Relaxed structures from a DFT study of a Si dangling bond (backed by three Si) near the interface of SiO2 on Si(001)

They can include metastable forms and reference structures, such as a clean host or a free molecule. Learned potentials proposed many of the starting structures, and made any amorphous part.

A reaction's end (H6O86Si166, charge +1, net moment 1 μB), relaxed in r2SCAN:
258
Lattice="12.1738 0 0 0 12.1738 0 -0.3008 0.1299 29.8115" pbc="T T T"
O 3.751 1.414 0.144
O 5.979 6.074 0.1
Si 9.375 11.257 0.11
Si 2.475 8.928 0.404
O 10.447 10.103 0.47
Si 11.734 7.67 0.624
Si 7.128 10.568 0.619
Si 2.301 0.899 0.712
Si 5.262 1.925 0.659
Si 11.902 3.894 0.731
Si 4.497 5.562 0.651
Si 7.468 6.625 0.667
Si 9.539 3.289 0.884
O 9.927 0.322 0.988
Si 2.338 10.93 1.732
Si 3.529 7.34 1.839
Si 6.103 0.085 1.893
Si 7.212 8.594 1.928
Si 10.914 9.425 1.918
Si 1.116 2.469 1.987
Si 8.418 4.978 2.031
Si 12.121 5.851 1.966
Si 4.829 3.73 2.06
Si 9.671 1.399 2.204
Si 5.339 8.014 3.244
Si 0.503 10.404 3.187
Si 4.196 11.564 3.167
Si 2.943 3.146 3.335
Si 1.769 6.637 3.261
Si 9.046 9.096 3.327
Si 7.801 0.694 3.408
Si 6.651 4.278 3.404
Si 10.259 5.554 3.377
Si 11.57 1.789 3.464
Si 3.552 1.219 4.578
Si 5.998 6.176 4.639
Si 1.127 8.539 4.555
Si 4.762 9.798 4.643
Si 10.879 3.689 4.701
Si 2.369 4.924 4.734
Si 8.442 10.969 4.656
Si -0.047 12.111 4.731
Si 7.214 2.479 4.782
Si 9.659 7.345 4.755
Si 1.781 0.61 6.027
Si 5.345 1.837 6.027
Si 4.211 5.532 6.044
Si 11.521 7.969 6.027
Si 2.933 9.155 5.979
Si 6.605 10.374 6.016
Si 10.255 11.561 6.047
Si 9.068 3.074 6.082
Si 0.524 4.308 6.055
Si 7.807 6.734 6.056
Si 9.671 1.232 7.403
Si 1.145 2.457 7.377
Si 4.782 3.679 7.387
Si 8.431 4.905 7.416
Si -0.071 6.136 7.4
Si 3.572 7.355 7.386
Si 7.211 8.559 7.409
Si 10.877 9.759 7.42
Si 2.359 10.965 7.388
Si 5.991 12.196 7.386
Si 7.826 0.641 8.742
Si 2.961 3.08 8.745
Si 11.495 1.858 8.75
Si 6.603 4.275 8.764
Si 10.271 5.522 8.755
Si 1.756 6.728 8.754
Si 5.394 7.942 8.772
Si 9.044 9.145 8.777
Si 0.529 10.395 8.762
Si 4.175 11.575 8.753
Si -0.074 0.054 10.124
Si 3.564 1.247 10.098
Si 7.234 2.462 10.121
Si 10.898 3.694 10.113
Si 2.374 4.901 10.118
Si 5.989 6.096 10.139
Si 9.639 7.306 10.142
Si 1.124 8.551 10.099
Si 4.787 9.768 10.123
Si 8.436 10.998 10.107
Si 2.949 9.14 11.449
Si 1.747 0.662 11.488
Si 5.393 1.848 11.453
Si 9.063 3.105 11.475
Si 0.568 4.279 11.479
Si 4.171 5.498 11.527
Si 7.816 6.681 11.516
Si 11.48 7.927 11.465
Si 6.611 10.398 11.47
Si 10.259 11.627 11.463
Si 9.68 1.299 12.829
Si -0.033 6.103 12.818
Si 7.188 8.55 12.797
Si 10.832 9.768 12.777
Si 2.333 10.963 12.777
Si 5.996 12.226 12.836
Si 1.187 2.485 12.898
Si 4.808 3.64 12.857
Si 8.446 4.867 12.927
Si 3.532 7.35 12.863
Si 8.99 9.199 14.13
Si 0.5 10.326 14.099
Si 4.141 11.554 14.142
Si 7.829 0.749 14.17
Si 11.497 1.904 14.219
Si 10.357 5.514 14.196
Si 5.374 7.981 14.177
Si 3.051 3.013 14.294
Si 6.579 4.227 14.289
Si 1.737 6.699 14.261
Si 9.722 7.404 15.448
Si 8.369 11.068 15.447
Si -0.1 12.156 15.428
Si 5.978 6.166 15.502
Si 3.59 1.104 15.638
Si 10.926 3.713 15.645
Si 2.507 4.892 15.611
Si 1.05 8.549 15.57
Si 4.774 9.785 15.563
Si 7.153 2.394 15.758
Si 7.945 6.592 16.665
Si 10.279 11.443 16.732
Si 1.774 0.108 16.819
Si 2.829 9.358 16.832
Si 6.442 10.929 16.791
Si 8.894 3.555 16.898
Si 0.685 4.325 16.937
Si 11.251 8.468 16.901
Si 5.54 1.052 17.009
Si 4.306 5.574 17.029
O 8.297 5.066 17.147
O 10.732 9.963 17.271
O 2.323 10.827 17.338
O 0.404 5.787 17.602
H 4.797 4.351 17.734
H 10.034 0.16 17.898
O 7.845 7.624 17.926
O 1.262 0.772 18.216
O 1.04 3.361 18.209
O 3.064 8.429 18.178
O 6.886 10.162 18.189
O 9.242 3.104 18.438
O 11.351 7.85 18.412
Si 4.139 7.304 18.664
Si 11.719 6.349 18.847
Si 7.026 8.677 18.826
O 10.382 5.471 19.002
O 5.533 8.078 18.982
Si 1.586 2.101 19.058
Si 4.611 1.356 19.209
O 3.197 2.195 19.253
Si 9.674 4.153 19.604
O 4.34 12.031 19.818
O 3.707 6.72 20.144
O 5.621 2.15 20.204
O 0.437 6.331 20.178
O 7.829 8.815 20.221
O 8.4 4.645 20.441
O 0.792 1.987 20.468
O 10.757 3.422 20.52
H 2.14 11.013 20.592
O 6.063 5.725 20.799
O 10.596 0.871 21.146
O 8.011 1.496 21.078
H 2.41 7.976 21.109
O 8.697 11.16 21.125
Si 3.472 11.39 21.052
Si 11.538 2.2 21.193
Si 4.697 6.356 21.395
Si 6.56 2.047 21.515
Si 7.268 4.937 21.528
Si 8.122 9.705 21.537
Si 9.108 0.451 21.642
Si 0.551 6.931 21.667
O 4.217 10.094 21.676
O 1.736 8.018 21.796
O 6.729 3.532 22.137
O 11.332 7.639 22.061
O 3.359 0.338 22.224
O 5.059 7.693 22.219
O 3.997 5.237 22.328
O 6.73 9.812 22.345
O 9.217 9.056 22.513
O 5.879 1.082 22.641
O 0.779 5.657 22.644
Si 5.237 9.254 22.592
O 11.771 2.647 22.735
O 7.778 5.859 22.762
Si 4.354 1.135 23.206
O 3.899 2.678 23.189
O 9.975 4.592 23.209
Si 10.401 8.242 23.217
O 9.022 0.538 23.264
Si 3.878 4.229 23.584
Si 10.995 3.52 23.853
Si 8.953 5.669 23.858
O 9.738 7.056 24.111
Si 1.078 5.296 24.178
O 11.301 9.155 24.223
O 4.97 9.429 24.194
O 2.459 4.49 24.307
O 11.296 0.263 24.465
Si 9.833 0.95 24.584
O 4.265 0.453 24.692
O 5.043 4.513 24.683
O 10.087 2.534 24.759
O -0.086 4.311 24.751
O 1.14 6.659 25.032
O 1.701 12.041 24.96
O 4.784 7.053 25.159
O 8.378 5.126 25.26
Si 5.43 8.507 25.447
O 7.058 8.489 25.596
Si 0.218 12.148 25.586
Si 3.105 12.266 25.748
Si 11.179 9.373 25.828
O 9.07 0.447 25.895
Si 4.941 5.613 25.864
O 9.591 9.437 26.093
O -0.234 10.754 26.3
Si 1.115 7.373 26.474
O 2.266 8.511 26.511
O 0.313 1.29 26.62
O 11.867 8.14 26.64
Si 8.072 9.258 26.608
O 2.932 1.392 26.747
Si 7.744 5.07 26.735
O 3.278 11.008 26.735
O 3.668 5.22 26.773
O 6.27 5.735 26.762
O 7.46 10.746 26.816
O 4.824 8.997 26.877
O 7.457 3.541 27.163
Si 8.278 12.091 27.177
Si 3.326 9.474 27.257
Si 1.586 1.974 27.38
O 1.372 6.203 27.594
O 1.737 3.545 27.683
O 7.26 1.022 27.751
Si 2.481 5.031 27.832
O 8.728 5.86 27.759
O 8.175 8.462 28.009
Si 7.259 2.509 28.381
O 9.34 11.743 28.353
H 0.34 0.75 28.827
Si 8.741 7.144 28.782
O 3.024 9.393 28.847
O 1.226 1.144 28.892
O 5.844 2.604 29.19
H 6.067 10.477 29.172
O 3.155 5.169 29.291
O 10.272 7.42 29.31
O 8.516 2.787 29.354
O 0.674 8.458 29.805

A reaction's end (H6O86Si166, charge +1, net moment 1 μB), relaxed in r2SCAN:
258
Lattice="12.1738 0 0 0 12.1738 0 -0.3008 0.1299 29.8115" pbc="T T T"
O 6 6.061 0.11
Si 9.383 11.232 0.095
O 3.826 1.374 0.189
Si 2.499 8.897 0.402
O 10.451 10.067 0.438
Si 2.277 0.917 0.534
Si 11.735 7.614 0.638
Si 7.141 10.549 0.623
Si 5.307 1.901 0.687
Si 4.535 5.548 0.694
Si 7.492 6.611 0.683
Si 11.935 3.867 0.758
Si 9.574 3.268 0.871
O 9.914 0.277 1.002
Si 2.319 10.955 1.653
Si 6.134 0.062 1.913
Si 3.557 7.331 1.858
Si 7.233 8.58 1.935
Si 10.951 9.422 1.885
Si 1.158 2.416 1.969
Si 8.442 4.948 2.029
Si 12.124 5.819 2
Si 4.851 3.704 2.081
Si 9.685 1.378 2.197
Si 4.189 11.535 3.127
Si 0.533 10.4 3.158
Si 2.948 3.128 3.333
Si 1.781 6.628 3.269
Si 5.367 8.002 3.261
Si 9.084 9.074 3.313
Si 7.827 0.675 3.422
Si 11.594 1.775 3.444
Si 6.675 4.266 3.412
Si 10.262 5.527 3.399
Si 1.141 8.537 4.547
Si 3.565 1.194 4.56
Si 6.018 6.159 4.649
Si 4.77 9.797 4.633
Si 10.895 3.659 4.704
Si 2.385 4.905 4.733
Si 8.472 10.946 4.654
Si -0.033 12.096 4.717
Si 7.23 2.462 4.789
Si 9.674 7.331 4.76
Si 1.796 0.593 6.016
Si 5.353 1.816 6.018
Si 4.223 5.517 6.046
Si 11.539 7.958 6.025
Si 2.948 9.145 5.976
Si 6.622 10.359 6.005
Si 10.279 11.544 6.046
Si 9.083 3.056 6.088
Si 0.538 4.293 6.055
Si 7.823 6.724 6.064
Si 9.686 1.213 7.404
Si 1.16 2.439 7.371
Si 4.793 3.659 7.383
Si 8.447 4.89 7.418
Si -0.057 6.123 7.398
Si 3.583 7.343 7.383
Si 7.221 8.549 7.41
Si 10.894 9.745 7.422
Si 2.371 10.953 7.384
Si 6.008 12.18 7.38
Si 7.838 0.626 8.741
Si 11.51 1.844 8.749
Si 2.972 3.065 8.743
Si 4.189 11.56 8.748
Si 6.615 4.26 8.761
Si 10.285 5.511 8.756
Si 1.768 6.716 8.754
Si 5.403 7.93 8.772
Si 9.056 9.135 8.777
Si 0.544 10.383 8.763
Si 3.576 1.232 10.096
Si 7.246 2.448 10.12
Si 10.91 3.68 10.113
Si 2.385 4.886 10.116
Si 5.998 6.082 10.136
Si 9.649 7.295 10.141
Si 1.135 8.538 10.1
Si 4.797 9.755 10.123
Si 8.447 10.986 10.109
Si -0.062 12.215 10.125
Si 1.759 0.651 11.488
Si 5.403 1.835 11.452
Si 9.074 3.093 11.474
Si 0.579 4.267 11.479
Si 4.18 5.486 11.525
Si 7.825 6.669 11.514
Si 11.489 7.918 11.466
Si 2.958 9.13 11.45
Si 6.62 10.386 11.471
Si 10.269 11.617 11.465
Si 9.689 1.288 12.832
Si -0.025 6.093 12.817
Si 7.197 8.538 12.798
Si 10.84 9.759 12.779
Si 2.342 10.953 12.779
Si 6.004 12.214 12.837
Si 1.196 2.474 12.9
Si 4.814 3.628 12.855
Si 8.454 4.856 12.926
Si 3.54 7.338 12.861
Si 8.999 9.188 14.133
Si 0.507 10.32 14.102
Si 4.148 11.547 14.144
Si 7.836 0.737 14.171
Si 11.506 1.896 14.223
Si 10.364 5.505 14.195
Si 5.38 7.971 14.175
Si 3.058 3.005 14.297
Si 6.584 4.215 14.286
Si 1.744 6.69 14.26
Si -0.094 12.148 15.435
Si 5.98 6.154 15.498
Si 9.731 7.393 15.452
Si 8.374 11.056 15.452
Si 3.595 1.096 15.644
Si 10.932 3.708 15.648
Si 2.51 4.885 15.613
Si 1.057 8.54 15.57
Si 4.781 9.775 15.562
Si 7.156 2.382 15.757
Si 7.947 6.579 16.657
Si 10.285 11.432 16.738
Si 1.779 0.101 16.828
Si 2.835 9.351 16.829
Si 6.445 10.92 16.794
Si 8.895 3.544 16.894
Si 0.689 4.32 16.942
Si 11.261 8.457 16.908
Si 5.545 1.044 17.016
Si 4.31 5.566 17.031
O 8.297 5.054 17.143
O 10.74 9.952 17.276
O 2.33 10.818 17.34
O 0.423 5.774 17.633
H 4.8 4.344 17.739
H 10.039 0.146 17.905
O 7.841 7.61 17.918
O 1.273 0.756 18.234
O 1.041 3.342 18.204
O 3.069 8.424 18.177
O 6.883 10.148 18.193
O 9.237 3.096 18.437
O 11.369 7.843 18.421
Si 4.137 7.296 18.666
Si 7.026 8.661 18.823
Si 11.719 6.339 18.862
O 10.372 5.471 18.993
O 5.535 8.061 18.993
Si 1.588 2.094 19.065
Si 4.613 1.357 19.219
O 3.198 2.196 19.265
Si 9.662 4.154 19.597
O 4.335 12.032 19.827
O 3.688 6.723 20.147
O 5.62 2.147 20.22
O 0.406 6.311 20.217
O 7.843 8.791 20.212
O 8.384 4.649 20.429
O 0.789 1.998 20.476
O 10.748 3.43 20.515
H 2.106 11.065 20.59
O 6.028 5.695 20.797
O 10.596 0.877 21.144
O 8.01 1.49 21.08
H 2.367 8.013 21.116
O 8.714 11.152 21.074
Si 3.45 11.399 21.053
Si 11.53 2.211 21.192
Si 4.68 6.36 21.394
Si 6.562 2.041 21.528
Si 7.253 4.933 21.519
Si 8.105 9.718 21.507
Si 9.11 0.437 21.625
Si 0.504 6.963 21.684
O 4.155 10.067 21.65
O 1.698 8.04 21.808
O 11.279 7.686 22.036
O 6.74 3.527 22.148
O 3.37 0.324 22.246
O 5.072 7.699 22.203
O 6.689 9.868 22.265
O 3.963 5.27 22.354
O 9.154 9.08 22.544
Si 5.221 9.269 22.55
O 5.888 1.076 22.659
O 11.751 2.672 22.733
O 0.711 5.741 22.73
O 7.753 5.881 22.74
O 3.923 2.686 23.144
O 9.014 0.478 23.246
Si 4.361 1.137 23.219
O 9.931 4.6 23.211
Si 10.355 8.265 23.211
Si 3.84 4.221 23.574
Si 8.913 5.686 23.849
Si 10.938 3.512 23.85
O 9.718 7.064 24.106
Si 1.033 5.245 24.212
O 11.279 9.169 24.21
O 4.986 9.458 24.158
O 2.395 4.412 24.266
O 11.294 0.282 24.447
Si 9.813 0.923 24.565
O 4.254 0.505 24.72
O 10.01 2.519 24.719
O 4.963 4.518 24.715
O -0.158 4.303 24.774
O 1.696 12.049 24.992
O 4.789 7.087 25.12
O 8.304 5.159 25.245
O 1.194 6.527 25.195
Si 5.435 8.542 25.414
O 7.056 8.493 25.595
Si 0.206 12.216 25.601
Si 3.083 0.18 25.785
Si 11.146 9.447 25.804
O 9.054 0.41 25.873
Si 4.898 5.66 25.851
O 9.566 9.459 26.079
O -0.263 10.801 26.287
Si 1.116 7.508 26.427
O 2.269 8.609 26.445
O 0.28 1.376 26.567
O 11.858 8.2 26.613
Si 8.056 9.269 26.616
O 2.881 1.494 26.732
Si 7.695 5.084 26.73
O 3.559 5.389 26.74
O 6.206 5.731 26.78
O 4.818 9.036 26.836
O 7.428 10.747 26.823
O 3.299 11.094 26.785
O 7.431 3.555 27.162
Si 3.344 9.55 27.243
Si 8.267 12.088 27.171
Si 1.515 1.98 27.462
O 1.676 3.637 27.628
O 7.266 1.037 27.737
O 8.695 5.875 27.736
O 1.386 6.402 27.776
Si 2.511 5.001 27.868
O 8.189 8.469 28.012
O 9.323 11.722 28.341
Si 7.281 2.516 28.384
H 1.186 6.879 28.639
Si 8.74 7.14 28.781
O 3.021 9.334 28.815
O 1.261 1.263 28.886
O 5.89 2.61 29.227
H 6.054 10.456 29.191
O 8.565 2.797 29.319
O 3.171 5.181 29.306
O 10.29 7.379 29.295
O 0.756 8.218 29.726

A reaction's end (H6O86Si166, charge +1, net moment 1 μB), relaxed in r2SCAN:
258
Lattice="12.1738 0 0 0 12.1738 0 -0.3008 0.1299 29.8115" pbc="T T T"
O 0.972 8.326 0.008
O 5.977 6.069 0.106
Si 9.371 11.251 0.103
O 3.819 1.392 0.222
Si 2.468 8.95 0.394
Si 2.267 0.931 0.532
O 10.423 10.083 0.476
Si 4.487 5.554 0.628
Si 11.731 7.675 0.626
Si 7.124 10.57 0.62
Si 5.3 1.927 0.693
Si 11.911 3.912 0.726
Si 7.467 6.619 0.665
Si 9.561 3.284 0.889
O 9.894 0.299 1.016
Si 2.33 10.985 1.687
Si 3.525 7.342 1.829
Si 6.122 0.08 1.924
Si 7.208 8.593 1.929
Si 10.91 9.433 1.922
Si 1.117 2.44 1.952
Si 8.418 4.966 2.033
Si 12.107 5.868 1.991
Si 4.825 3.74 2.074
Si 9.668 1.393 2.215
Si 4.182 11.562 3.144
Si 5.333 8.011 3.239
Si 0.52 10.415 3.16
Si 2.925 3.14 3.314
Si 1.77 6.643 3.258
Si 9.044 9.092 3.328
Si 7.811 0.688 3.433
Si 11.584 1.786 3.45
Si 6.649 4.286 3.41
Si 10.25 5.554 3.387
Si 3.554 1.22 4.568
Si 5.995 6.18 4.647
Si 1.131 8.552 4.55
Si 4.758 9.806 4.633
Si 10.88 3.68 4.701
Si 2.365 4.916 4.728
Si 8.449 10.962 4.673
Si -0.043 12.111 4.724
Si 7.211 2.481 4.791
Si 9.654 7.344 4.763
Si 1.783 0.609 6.019
Si 5.337 1.838 6.025
Si 4.204 5.529 6.041
Si 11.524 7.972 6.021
Si 2.936 9.16 5.976
Si 6.6 10.371 6.013
Si 10.266 11.559 6.049
Si 9.067 3.074 6.083
Si 0.523 4.308 6.052
Si 7.804 6.737 6.062
Si 9.672 1.23 7.405
Si 1.145 2.454 7.374
Si 4.778 3.677 7.389
Si 8.43 4.905 7.42
Si -0.073 6.138 7.398
Si 3.569 7.355 7.383
Si 7.207 8.562 7.415
Si 10.883 9.758 7.423
Si 2.363 10.968 7.388
Si 5.99 12.197 7.385
Si 7.824 0.641 8.739
Si 11.495 1.86 8.749
Si 2.958 3.078 8.745
Si 6.603 4.274 8.764
Si 10.272 5.523 8.754
Si 1.756 6.727 8.752
Si 5.391 7.939 8.772
Si 9.044 9.148 8.775
Si 0.533 10.396 8.762
Si 4.175 11.577 8.753
Si -0.072 0.055 10.122
Si 3.564 1.247 10.101
Si 7.234 2.461 10.121
Si 10.898 3.694 10.113
Si 2.372 4.899 10.116
Si 5.987 6.094 10.138
Si 9.636 7.308 10.138
Si 1.126 8.55 10.096
Si 4.787 9.768 10.122
Si 8.437 11 10.106
Si 1.745 0.663 11.489
Si 5.393 1.848 11.454
Si 9.064 3.104 11.473
Si 0.569 4.277 11.479
Si 4.172 5.494 11.525
Si 7.817 6.681 11.515
Si 11.479 7.928 11.462
Si 2.948 9.139 11.45
Si 6.61 10.4 11.469
Si 10.258 11.631 11.461
Si 9.681 1.3 12.829
Si -0.033 6.104 12.813
Si 7.186 8.551 12.792
Si 10.832 9.769 12.769
Si 2.334 10.963 12.776
Si 5.997 12.226 12.836
Si 1.188 2.485 12.9
Si 4.807 3.639 12.858
Si 8.445 4.866 12.924
Si 3.533 7.346 12.857
Si 8.99 9.202 14.128
Si 0.496 10.327 14.1
Si 4.139 11.554 14.142
Si 7.829 0.751 14.17
Si 11.496 1.906 14.219
Si 10.359 5.511 14.196
Si 5.374 7.98 14.178
Si 3.052 3.012 14.297
Si 6.582 4.226 14.289
Si 1.738 6.694 14.261
Si 9.722 7.404 15.437
Si 8.367 11.068 15.444
Si -0.101 12.158 15.427
Si 5.976 6.163 15.499
Si 3.593 1.102 15.64
Si 10.927 3.714 15.648
Si 2.509 4.891 15.613
Si 1.049 8.545 15.561
Si 4.774 9.785 15.559
Si 7.152 2.393 15.76
Si 7.947 6.595 16.668
Si 10.277 11.445 16.734
Si 1.773 0.108 16.82
Si 2.827 9.354 16.835
Si 6.44 10.932 16.794
Si 8.894 3.555 16.902
Si 0.686 4.328 16.943
Si 11.248 8.466 16.904
Si 5.539 1.053 17.015
Si 4.31 5.573 17.034
O 8.295 5.067 17.137
O 10.735 9.963 17.261
O 2.318 10.823 17.33
O 0.405 5.791 17.601
H 4.8 4.343 17.726
H 10.031 0.157 17.902
O 7.849 7.63 17.92
O 1.26 0.773 18.213
O 1.041 3.359 18.208
O 3.064 8.42 18.171
O 6.892 10.164 18.185
O 9.237 3.104 18.438
O 11.344 7.846 18.409
Si 4.143 7.302 18.672
Si 7.03 8.681 18.831
Si 11.717 6.345 18.852
O 10.379 5.466 18.987
O 5.536 8.083 18.965
Si 1.585 2.1 19.063
Si 4.608 1.352 19.218
O 3.198 2.196 19.242
Si 9.676 4.151 19.609
O 4.33 12.023 19.805
O 3.715 6.72 20.146
O 5.623 2.145 20.201
O 0.431 6.329 20.18
O 7.833 8.816 20.219
O 8.403 4.647 20.44
O 0.794 1.983 20.468
O 10.772 3.422 20.508
H 2.136 11.009 20.586
O 6.067 5.723 20.799
O 10.594 0.876 21.139
O 8.005 1.48 21.071
H 2.416 7.96 21.116
O 8.716 11.151 21.122
Si 3.466 11.391 21.055
Si 11.54 2.199 21.199
Si 4.706 6.358 21.404
Si 6.558 2.036 21.518
Si 7.27 4.931 21.532
Si 8.126 9.706 21.542
Si 9.111 0.447 21.646
Si 0.545 6.933 21.673
O 4.214 10.099 21.678
O 1.727 8.026 21.785
O 6.734 3.523 22.13
O 11.324 7.641 22.056
O 3.353 0.355 22.204
O 5.069 7.704 22.207
O 4.002 5.245 22.334
O 6.727 9.829 22.331
O 9.206 9.041 22.52
O 5.87 1.075 22.637
O 0.78 5.66 22.643
Si 5.24 9.264 22.595
O 11.776 2.648 22.735
O 7.778 5.852 22.765
Si 4.343 1.136 23.209
O 3.904 2.685 23.17
O 9.969 4.575 23.201
Si 10.399 8.237 23.225
O 9.021 0.538 23.262
Si 3.876 4.229 23.59
Si 10.995 3.513 23.86
Si 8.957 5.656 23.859
O 9.742 7.041 24.11
Si 1.075 5.298 24.182
O 11.297 9.149 24.225
O 4.98 9.433 24.194
O 2.455 4.493 24.301
O 11.29 0.237 24.461
Si 9.84 0.936 24.588
O 4.25 0.451 24.681
O -0.097 4.323 24.747
O 5.045 4.508 24.685
O 10.087 2.524 24.756
O 1.141 6.664 25.028
O 1.696 11.999 24.958
O 4.806 7.051 25.131
O 8.385 5.113 25.261
Si 5.434 8.506 25.447
O 7.062 8.489 25.599
Si 0.219 12.16 25.601
Si 11.182 9.381 25.833
Si 3.087 12.279 25.754
O 9.051 0.444 25.888
Si 4.946 5.619 25.859
O 9.588 9.431 26.093
O -0.242 10.754 26.301
Si 1.116 7.377 26.474
O 2.26 8.523 26.5
O 0.311 1.321 26.562
O 11.863 8.138 26.64
Si 8.073 9.262 26.61
O 2.911 1.398 26.728
Si 7.748 5.07 26.736
O 3.308 11.009 26.728
O 3.676 5.257 26.772
O 6.279 5.741 26.755
O 7.452 10.745 26.82
O 4.82 8.975 26.877
O 7.46 3.545 27.177
Si 3.325 9.481 27.245
Si 8.274 12.091 27.177
Si 1.556 1.932 27.445
O 1.746 3.552 27.614
O 1.381 6.213 27.593
O 7.265 1.026 27.763
Si 2.472 5.01 27.806
O 8.733 5.863 27.758
O 8.174 8.466 28.016
Si 7.285 2.511 28.394
O 9.328 11.731 28.354
Si 8.74 7.146 28.778
O 3.022 9.385 28.84
O 1.274 1.219 28.881
H -0.154 4.281 29.132
O 5.894 2.616 29.24
H 6.029 10.483 29.194
O 8.56 2.791 29.346
O 3.152 5.156 29.277
O 10.269 7.413 29.322
